Q: What does DFT (LDA) give for orthorhombic TaMoRu2Au2 [Amm2]?
A: The mean density of states in a window of roughly ±0.4 eV centred on EF is 0.707 states/eV per atom.

Q: What does AM05 give for trigonal Hf2Ta3VC6 [P-3m1]?
A: The mean density of states in a window of roughly ±0.4 eV centred on EF is 0.323 states/eV per atom.

Task: estimate the DFT (PBEsol) result for Ag2TaAsO6 [P-1].
Answer: lowest ω_opt(Γ) (< 0 if imaginary) 29.76 cm-1, orientationally averaged electronic relative permittivity εr,∞ 4.572 and long-wavelength index of refraction (isotropic average) 2.138

Task: estimate the v2-sregTM result for tetragonal TaMo8 [I4/mmm] (sheared by +1.5% between the [001] and [100] axes).
Answer: mean density of states in a window of roughly ±0.2 eV centred on EF 0.516 states/eV per atom